Computed values

crystal  space group  theory  result
Co₂Ge (dicobalt germanide)  Pnma, No. 62  PBEsol+DMFT  long-time d-shell moment in the paramagnet (maximum over sites) 0.342 μB; highest instantaneous on-site magnetic moment of the d electrons 1.436 μB; mass enhancement m*/m 1.650
NbErPb₂O₆  Fm3̄m, No. 225  r2SCAN meta-GGA  cell volume per atom 14.5 Å³/atom